{"formula": "one cadmium atom on an unsupported, defect-free monolayer of GaS", "case": "at the first-order saddle point of the penetration path", "xc": "r2SCAN+rVV10", "structural deformation energy of the sheet [eV]": 3.65}
{"formula": "lone hafnium atom on a free-standing one-layer 1H-MoSe2 membrane with a small pore of two neighbouring missing Se columns", "case": "at the first-order saddle point of the penetration path", "xc": "r2SCAN+rVV10", "structural deformation energy of the sheet [eV]": 2.16}
{"formula": "single Ga atom on free-standing monolayer 1H-MoTe2 with one Te of the top layer substituted by O", "case": "at the first-order saddle point of the penetration path", "xc": "r2SCAN+rVV10", "structural deformation energy of the sheet [eV]": 2.91}
{"formula": "one lead atom on an unsupported, defect-free monolayer of 1T-PtS2", "case": "at the first-order saddle point of the penetration path", "xc": "r2SCAN+rVV10", "structural deformation energy of the sheet [eV]": 7.14}
{"formula": "one Ta atom on free-standing monolayer 1H-MoS2 with one S vacancy in the top face, under 4% biaxial tensile strain", "case": "at the first-order saddle point of the penetration path", "xc": "r2SCAN+rVV10", "structural deformation energy of the sheet [eV]": 5.91}